Computed values

At the HSE06 level, a vacancy of As in zinc-blende GaAs (space group F-43m) (net spin 0 μB at charge +1 and 1 μB at charge 0) (remark: one charge is never the lowest (negative U); such values missed their lab check) shows an emission FWHM at 0 K for hole capture in charge state 0 of 0.13 eV.

At the HISS level, Re at the Zr position in m-ZrO₂ (total magnetization (μB): 1 for q = +2, 2 for q = +1) (remark: such values missed their lab check) shows a PL FWHM (0 K, electron capture, initial charge +2) of 0.59 eV.

According to HSE06, Cr at the Si position in α-quartz SiO₂ (space group #154) (spin state with total moment 3 μB for defect charge -1 and 4 μB for defect charge -2, metastable form of the defect at charge -2) (remark: such values missed their lab check) has an emission FWHM at 0 K for hole capture in charge state -2 of 0.65 eV.

At the HISS level, Sb at the N position in β-Si₃N₄ (space group #176) (N site, CN = 3 (Si), d_avg = 1.74 Å, M = 0 μB (q = 0), 1 μB (q = -1)) (remark: it has rearranged away from the named sites; one charge is never the lowest (negative U); such values missed their lab check) shows an emission FWHM at 0 K for hole capture in charge state -1 of 0.75 eV.

According to r2SCAN, the Ni–S complex (Niᵢ–S(Si)) in Si (total magnetization (μB): 0 for q = +2, 1 for q = +1) (remark: such values missed their lab check) has a PL FWHM (0 K, electron capture, initial charge +2) of 0.07 eV and an emission FWHM at 0 K for hole capture in charge state +1 of 0.08 eV.

At the r2SCAN level, a P vacancy in InP (total magnetization (μB): 0 for q = +3, 1 for q = +2) (remark: one charge is never the lowest (negative U); such values missed their lab check) shows a PL FWHM (0 K, electron capture, initial charge +3) of 0.15 eV.

At the HISS level, Ag at the Si position in 4H-SiC (Si(h) site, total magnetization 2 μ_B (q = -1) and 1 μ_B (q = -2)) (remark: the spin is unsure; such values missed their lab check) shows a PL FWHM (0 K, electron capture, initial charge -1) of 0.35 eV and an emission FWHM at 0 K for hole capture in charge state -2 of 0.34 eV.

According to r2SCAN, a vacancy of Si in HfSiO4 (space group I41/amd) (net spin 1 μB at charge -1 and 2 μB at charge -2, in a metastable form at charge -2) (remark: one charge is never the lowest (negative U); a lower electronic state was found; such values missed their lab check) has an emission FWHM at 0 K for hole capture in charge state -2 of 0.52 eV.

At the DD-r2SCAN level, As at the O position in β-Ga₂O₃ (space group #12) (O site, CN = 4 (Ga), d_avg = 2.01 Å, M = 1 μB (q = +4), 0 μB (q = +3)) (remark: it has rearranged away from the named sites; one charge is never the lowest (negative U); an unsure charge correction; one vibration describes it poorly; the host also self-traps holes; such values missed their lab check) shows an emission FWHM at 0 K for hole capture in charge state +3 of 0.45 eV.

At the HSE06 level, Ga on the As site in CuAu-type InGaAs₂ (total magnetization (μB): 0 for q = 0, 1 for q = -1) (remark: such values missed their lab check) shows an emission FWHM at 0 K for hole capture in charge state -1 of 0.11 eV.

At the HISS level, an O vacancy in α-Al₂O₃ (space group #167) (total magnetization (μB): 1 for q = +1, 0 for q = 0) (remark: such values missed their lab check) shows a PL FWHM (0 K, electron capture, initial charge +1) of 0.78 eV and an emission FWHM at 0 K for hole capture in charge state 0 of 0.82 eV.

At the HISS level, Pt on Si's site in zinc-blende SiGe (space group F-43m) (an ordered alloy, net spin 1 μB at charge -1 and 0 μB at charge -2) (remark: the same atoms are lower as another defect; the spin is unsure; such values missed their lab check) shows an emission FWHM at 0 K for hole capture in charge state -2 of 0.11 eV.

At the DD-r2SCAN level, Co at the Ga position in GaN (total magnetization (μB): 5 for q = +1, 4 for q = 0) (remark: such values missed their lab check) shows a PL FWHM (0 K, electron capture, initial charge +1) of 0.40 eV.

At the HSE06 level, the H–vacancy complex (Hᵢ–V(Ga)) in InGaZnO₄ (space group #10) (ordered cations, spin moment of 0 μB in the 0 charge state and 1 μB in the -1 charge state, with the 0 state in a metastable geometry) (remark: one charge is never the lowest (negative U); a lower electronic state was found; one charge would lose its carrier to a band; such values missed their lab check) shows a PL FWHM (0 K, electron capture, initial charge 0) of 0.33 eV.

According to DD-r2SCAN, the vacancy–Y complex (V(Al)–Y(Al)) in AlN (spin state with total moment 2 μB for defect charge +1 and 3 μB for defect charge 0, metastable form of the defect at charge +1) (remark: the same atoms are lower as another defect; may be a broken-symmetry spin state; the spin is unsure; such values missed their lab check) has a PL FWHM (0 K, electron capture, initial charge +1) of 0.38 eV.

At the DD-r2SCAN level, the H–N complex (Hᵢ–N(O)) in monoclinic HfO₂ (O site with 4 Hf ligands, mean bond length 2.20 Å, net spin moment 1 μB when the charge is -1 and 0 μB when it is -2, metastable geometry at charge -1) (remark: one charge is never the lowest (negative U); the pair isn't bound at some charges; such values missed their lab check) shows a PL FWHM (0 K, electron capture, initial charge -1) of 0.61 eV.